{"compound": "molybdenum disilicide", "space_group": "I4/mmm", "system": "sulfur displaced off-center from the molybdenum lattice site", "method": "RPBE", "remark": "not checked against measurements", "ΔEf relative to the most stable S site (Mo-rich limit set by E_f = 0 for a native defect) [eV]": 6.98, "ΔEf relative to the most stable S site (Si-rich limit set by E_f = 0 for a native defect) [eV]": 0.00, "relative formation energy of S (most stable site = 0) at chemical potentials midway between the two limits [eV]": 2.96}